According to HSE06-D3(BJ)//r2SCAN+rVV10, the reaction Al(PMe3)2* + 3 F* → Al vacancy + AlF3(PMe3)2(g) at a top Al atom (originally bonded to 5 F) on amorphous AlF3 (1.39 nm² cell) (remark: not checked against measurements; a state may be metastable; one site of one small amorphous model) has a desorption energy of the volatile etch product of 4.02 eV.

According to r²SCAN, a Sr<sub>Hf</sub> center in monoclinic HfO<sub>2</sub> in P2<sub>1</sub>/c (net magnetization 1 μB (q = +1), 0 μB (q = 0), metastable geometry for q = 0) (remark: the host also self-traps holes; such energies were too low in their lab check) has a vertical optical ionization energy, hole to the valence band, initial charge state +1 of 1.32 eV.

At the GGA-PBEsol level, TiO<sub>2</sub>:Y,Cl (rutile, 2 Y_Ti + 2 Cl_O in 8 f.u.) (lowest arrangement found, stress-free, space group Imma, the ideal rutile cell's axes a ≤ b) (remark: not checked against measurements) shows a lattice parameter along the a axis of 4.852 Å, a lattice constant b of 4.852 Å, a c-axis lattice constant of 3.165 Å, a formula unit volume V<sub>fu</sub> of 36.95 Å³ and a largest cell-angle deviation Δθ<sub>max</sub> from 90° of 7.4 degrees.

According to r2SCAN with half a core hole, an O atom (neighbours In at 2.08 Å (which has 5 O), In at 2.14 Å (6 O), In at 2.18 Å (6 O), In at 2.41 Å (6 O)) in amorphous In<sub>2</sub>O<sub>3</sub> (a-In<sub>2</sub>O<sub>3</sub>) (quenched, defect-free, sample ID 1, 1 eV broadening applied, energy calibrant: measured ZnO peak) (remark: not checked against measurements; a learned potential made the glass) has a σ<sub>peak</sub> (O K-edge absorption, 1st of 2 peaks) of 1.43 Mb and an O K-edge XANES peak height (absolute cross section, 2nd of 2 peaks) of 0.96 Mb.

At the transition-state theory on r2SCAN+rVV10 level, the reaction [C4H10O3Si]H* + Ru(EtCp)2 → [C4H10O3Si]Ru(EtCp)* + EtCpH (Ru(EtCp)2 = bis(ethylcyclopentadienyl)ruthenium) at a full inhibitor layer of butyltrihydroxysilane (bound by Si(nBu)(OH)3 → SiC4H11O3* + H*; 2.8 per nm²) on model SiOCH: methylated a-SiO<sub>2</sub>, 2.8 Si-CH<sub>3</sub> nm⁻², 1.4 OH nm⁻² (10 Pa gas pressure, 1.45 nm² cell) (remark: not checked against measurements; one patch of a glass that a learned potential made; the slab may have a lower form; with estimated vibrations) shows an Arrhenius activation energy of the reaction from the adsorbed state at 250 °C of 2.27 eV, a lg(A/s⁻¹) for the forward reaction of the adsorbed reactant, T = 250 °C of 13.2, a log10 of the first-order rate constant for reaction of the adsorbed species, in s⁻¹, at 250 °C of -8.7, a base-10 logarithm of the reverse rate coefficient in s⁻¹ at 250 °C of 5.1, an Arrhenius activation energy for desorption of the gaseous product at 250 °C of 1.45 eV and a log10(A<sub>des</sub> / s⁻¹) for the gaseous product at 250 °C of 19.2.

At the r2SCAN+rVV10 level, the reaction Sc* + F* + Al(CH3)3(g) → Sc(CH3)* + AlF(CH3)2(g) at a top Sc atom (originally bonded to 5 F) on fivefold-coordinated site on ScF<sub>3</sub>(100) (periodic surface cell, 1.62 nm² in area) (remark: not checked against measurements; a state may be metastable) shows a reaction energy of the ligand uptake step of 0.70 eV.

According to LAK on r2SCAN geometries, an O atom (bonded to 2 Ga and 2 Zn; 2.70 Å from the defect) at an O vacancy holding one H (charge +1; as H on metal; the missing O was bonded to 1 In and 3 Zn; nearest metals Zn at 1.9 Å, Zn at 1.9 Å, Zn at 2.3 Å, In at 2.4 Å and Ga at 3.6 Å) in amorphous InGaZnO4 (cooled at 270 K/ps) (remark: such values missed their lab check; a learned potential made the glass) has a ¹⁷O QCC (C_Q) of -2.42 MHz.

At the r2SCAN ΔSCF on r2SCAN+rVV10 geometries level, a surface O atom (bonded to H and Zr; accepting an H bond from O; 0.8 Å above the adsorbate-free surface's top heavy atom) beside intact adsorbed EtOH on hydroxylated monoclinic ZrO2(-111), with 4.5 bridging OH per nm² (coverage 0.75 per nm²) (remark: its lab check passed, but had no case like this; a bond of the surface opens) shows an O 1s binding energy (referenced to the vacuum level of the adsorbate-free surface, calibrated to one measured line) of 535.81 eV, an oxygen 1s core-electron binding energy shift (ΔCEBE) from the same level in the substrate of 1.15 eV, an O 1s XPS shift due to initial-state effects, measured from the substrate's own peak of -0.08 eV and an O 1s XPS shift due to final-state effects, measured from the substrate's own peak of 1.23 eV.

According to r2SCAN+rVV10//rev-vdW-DF2, the dissociation of adsorbed SiF into adsorbed F and Si on Si-terminated tetragonal MoSi<sub>2</sub>(112) (remark: not checked against measurements; the surface itself rearranges) has a reaction energy at infinite separation of the adsorbed species of -0.60 eV.

According to rev-vdW-DF2, Ge in place of one Al atom in the top plane of the Al-terminated Al3Ta(110) surface has a height of the germanium atom over the uppermost atoms of the pristine surface of -0.03 Å, a shift of Ge from its lattice site of 0.03 Å, a Ge–Al nearest-neighbour distance of 2.62 Å, a Ge–Ta nearest-neighbour distance of 2.81 Å, a Bader net atomic charge Q(Ge) of -1.28 e and a Δr<sub>max</sub> (host atoms) of 0.03 Å.

At the r2SCAN+rVV10 level, HexSH adsorbed on amorphous Si3N4 with 4.3 NH2 and 4.3 NH per nm² (adsorbed without dissociation, 0.86/nm²) (remark: not checked against measurements; one small patch, and a learned potential made the glass; the surface is metastable, as it has a lower form) shows an adsorption energy E<sub>ads</sub> (negative = exothermic) of -0.86 eV.

At the RPBE//r2SCAN+rVV10 level, the etch step (*Si)2(*SiH)GeH + F2(g) → (*Si)(*SiH)GeHF + *SiF (F2 breaking the Ge-Si back bond; Ge in place of the reacting Si atom) on Si(100)-(2×1), with one H on each dimer atom (1.18 nm² cell) (remark: not checked against measurements) shows an energy of reaction, separated reactants to product of -5.26 eV.

At the scalar-relativistic PBE0 level, a two-atom system of uncharged Rb and Y in free space (lowest state found, impact parameter b = 0, vs. E<sub>cm</sub>) (remark: not checked against measurements) shows a r<sub>min</sub>(E = 1000 eV) of 0.635 Å and a r<sub>min</sub>(E = 3000 eV) of 0.455 Å.

At the LAK level, Al<sub>2</sub>CaSi<sub>2</sub> in P-3m1 (at the r2SCAN equilibrium geometry) (remark: its Fermi surface is small, so slight doping could change this greatly) shows a (ρ₀λ)_a, constant mean free path of 394 ×10⁻¹⁶ Ω m², a ρ₀λ product along c (constant mean free path approximation) of 1010 ×10⁻¹⁶ Ω m² and a resistivity × mean free path (constant MFP, based on direction-averaged conductivity) of 494 ×10⁻¹⁶ Ω m².

According to ωB97M-V//ωB97X-D3(BJ), the gas-phase dissociation GeF4(PH3) → GeF3(PH3) + F (remark: not checked against measurements) has a bond cleavage energy at 0 K of 5.07 eV.

At the r2SCAN+rVV10 with HSE06 band edges level, interstitial C in In4AsP3 in P-43m (an ordered alloy, in the growth that favours it most, with chemical potentials relative to the elements of 0 eV for C) (remark: a lower state may be missing; an unsure finite-size correction; not checked against measurements) shows a ΔE<sub>f</sub>(q = +4) with the Fermi energy at the VBM of 4.14 eV.